Computed values

free pair of neutral lutetium and osmium atoms, lowest electronic state found, head-on collision, by centre-of-mass energy by scalar-relativistic CCSD(T) (remark: not checked against measurements; lacks spin-orbit coupling, which matters here) → closest-approach distance at 10 eV 1.582 Å, closest-approach distance at 30 eV 1.410 Å, closest-approach distance at 100 eV 1.186 Å
N(CH3)3 adsorbed on Mo(110) by r2SCAN+rVV10//rev-vdW-DF2 (remark: the same calculation in rev-vdW-DF2 missed its lab check on binding energies) → G_ads (harmonic), 10 Pa, 200 °C -0.09 eV, G_ads (harmonic), 10 Pa, 300 °C 0.16 eV, G_ads (harmonic), 10 Pa, 400 °C 0.41 eV
Mo_3 cluster on OH/H-terminated Si(100)-(2×1) (one OH and one H per dimer, all OH on the same side of the dimer row), lowest form found, including any reaction with the surface by rev-vdW-DF2 (remark: the same calculation in r2SCAN+rVV10 missed its lab check; an atom lies within the surface; it reacts with the surface, and a lower structure may well be missing) → excess energy per atom relative to the bulk metal 2.04 eV, E_bind per atom, free-atom reference (positive = stable) 4.72 eV
amorphous InGaZnO4 of low density (5.53 g/cm³), O atom (neighbours Ga at 1.90 Å (which has 3 O), Ga at 1.91 Å (4 O), Ga at 1.93 Å (4 O); 2.35 Å from the defect) at an O vacancy (charge +1; the missing O was bonded to 1 In, 1 Ga and 1 Zn; nearest metals Ga at 1.7 Å, Zn at 1.9 Å, In at 2.3 Å, Ga at 2.8 Å and Ga at 3.3 Å) by HSE06 on r2SCAN geometries (remark: not checked against measurements; a learned potential made the glass; this form is never the stable one in HSE06) → ¹⁷O Fermi contact term -55.7 MHz, smallest-magnitude principal value of the ¹⁷O hyperfine tensor -43.1 MHz, ¹⁷O hyperfine principal value (intermediate in magnitude) -43.6 MHz, largest-magnitude principal value of the ¹⁷O hyperfine tensor -80.3 MHz
free-standing h-BN monolayer with one hexagonal ring removed and its 6 rim atoms each terminated with one H, plus one Ta adatom by HSE06+rVV10 on r2SCAN+rVV10 geometries (remark: the same calculation in r2SCAN+rVV10 missed its lab check; a lower state that displaces an atom of the sheet isn't counted) → E_bind at the most favourable binding site, free-atom reference, positive when bound 1.43 eV, lowest-energy-site energy with respect to an adatom on the pristine monolayer -0.75 eV
gaseous MoCl3(NEt2), name: trichloro(diethylamido)molybdenum by binary-encounter-Bethe (BEB) theory on Hartree-Fock orbitals with an ωB97M-V threshold (remark: not checked against measurements; Hartree-Fock's electronic state may differ from DFT's) → total electron impact ionisation cross-section at 8 eV 0.00516 Å², total electron impact ionisation cross-section at 10 eV 0.200 Å², total electron impact ionisation cross-section at 12 eV 0.533 Å², total electron impact ionisation cross-section at 15 eV 2.65 Å², total electron impact ionisation cross-section at 20 eV 8.28 Å², total electron impact ionisation cross-section at 30 eV 16.5 Å²
α-cristobalite SiO2(101) with 4.9 NH2 per nm², band of the antisymmetric N-H stretch of weakly hydrogen-bonded NH2 bonded to Si (7 modes per cell) at the reacting site before the step N-H* + HfCl4 → N-HfCl3* + HCl, 1.6 nm² cell by r2SCAN+rVV10 (remark: such values missed their lab check in r2SCAN+rVV10; one of several forms of this termination) → minimum harmonic wavenumber among the band's modes 3574 cm⁻¹, position of the band's highest-lying mode in the harmonic approximation 3609 cm⁻¹
wurtzite-type AlN with lutetium substituted on 33.3% of the cation sites, stress-free, one quasi-random Al32Lu16N48 cell, uniform polarization reversal through the layered hexagonal structure by r2SCAN+rVV10 (remark: this method missed its lab check; real films switch at far lower fields) → homogeneous-switching coercive field from the path's steepest slope, forward 19.4 MV/cm, intrinsic coercive field from the maximum slope of the switching path, backward 19.4 MV/cm
amorphous indium zinc oxide (2:1 In:Zn) with one O replaced by F, at an O site originally bonded to In at 2.05 Å, In at 2.11 Å, In at 2.13 Å by DD-PBE0 (remark: a learned potential made the glass; not checked against measurements; one site in one model) → (+/-) thermodynamic transition level below the conduction band edge -0.26 eV
SiH(NMe2)3 adsorbed on fluorinated monoclinic HfO2(-111), with 18.3 F per nm², coverage 0.76 per nm², intact by RPBE-D3//r2SCAN+rVV10 (remark: not checked against measurements; the surface is metastable, as it has a lower form; a bond of the surface opens) → adsorption energy, defined as E(adsorbate/surface) − E(surface) − E(free adsorbate) -2.09 eV
gaseous GeI, name: iodogermylidyne radical by ωB97M-V//ωB97X-D3(BJ) (remark: not checked against measurements; probably a little low, as the bonds to iodine come out too short) → EA_v 1.26 eV, negative-ion vertical detachment energy 1.55 eV
aqueous-phase scission of the Si-O linkage by H2F3⁻ in the Si(CH3)3-OSiH3 cluster representing an organosilicate low-κ dielectric, 3 further explicit waters, etchant at 1 mol/L, direct path with no adduct by r2SCAN-D4/SMD//B3LYP-D4 (remark: this method missed its lab check) → G(reactant complex) − G(separated reactants) at 25 °C 26.6 kJ/mol, G_rel of the TS (Si–F formation + Si–O scission + 2 H transfers, 25 °C, zero at isolated reactants) 80.4 kJ/mol, G(product complex) − G(separated reactants) at 25 °C 19.4 kJ/mol